formula	space group	functional	DOS at the Fermi level [per eV per atom]
Zr6NS	R32	r2SCAN meta-GGA	0.58
Hf3C2 (hafnium carbide)	Fddd	r2SCAN meta-GGA	0.27
Cs2MoI5Br	I4mm	r2SCAN+U+rVV10	0.37
BaSr2SbN	P4/mmm	r2SCAN+rVV10	0.023
Sr4AgAuN2 (strontium silver gold nitride)	Amm2	r2SCAN meta-GGA	0.046
Y4Pt2O (yttrium platinum oxide)	P2_1/m	r2SCAN meta-GGA	0.69
tetragonal NbRu	-	r2SCAN meta-GGA	1.14
TaNi6In intermetallic	P4/mmm	r2SCAN meta-GGA	0.13
LaIrGeSi2	I4mm	r2SCAN meta-GGA	0.28
La4Y5 intermetallic	I4/mmm	r2SCAN meta-GGA	0.91
Fe8Si2B3	Pmmn	r2SCAN meta-GGA	0.45
Eu3NpO7	P-1	r2SCAN meta-GGA	0.90
Ti2MoCo6Ni3 intermetallic	R3m	r2SCAN meta-GGA	0.50
TaW3 intermetallic	P4/mmm	r2SCAN meta-GGA	0.33
Ta3Si (tantalum silicide)	I-4	r2SCAN meta-GGA	0.53
CaRhZn2Ga intermetallic	Imm2	r2SCAN meta-GGA	0.49
EuMn2P2	P-3m1	r2SCAN meta-GGA	0.43
MgZrRhZn intermetallic	F-43m	r2SCAN meta-GGA	0.62
Hf2NiC	Cmcm	r2SCAN meta-GGA	0.40
CuMnPtS4 (copper manganese platinum sulfide)	Imma	r2SCAN meta-GGA	0.082
La2YS3 (lanthanum yttrium sulfide)	I4/mmm	r2SCAN meta-GGA	0.54
BaPt2Ge2 (barium platinum germanide)	I4/mmm	r2SCAN meta-GGA	0.44
ScCu2Si3 (scandium copper silicide)	C2/m	r2SCAN meta-GGA	0.22
Sr2ZnSi (strontium zinc silicide)	Amm2	r2SCAN meta-GGA	0.37
Nb5ZnSb2 (niobium zinc antimonide)	I4/mcm	r2SCAN meta-GGA	0.62
Sr4Rh3O10 (strontium rhodium oxide)	I4/mmm	r2SCAN meta-GGA	0.56
YCoSb2 (yttrium cobalt antimonide)	P4/nmm	r2SCAN meta-GGA	0.37
SrRuAsF	P4/nmm	r2SCAN meta-GGA	0.20
La2HfPt4Ge3 (lanthanum hafnium platinum germanide)	P-4m2	r2SCAN meta-GGA	0.65
KCoOsP2 (potassium cobalt osmium phosphide)	I-4m2	r2SCAN meta-GGA	0.33
Sc3PtIn2 intermetallic	Cmmm	r2SCAN meta-GGA	0.62
SrYNiSe3 (strontium yttrium nickel selenide)	C2/m	r2SCAN meta-GGA	0.23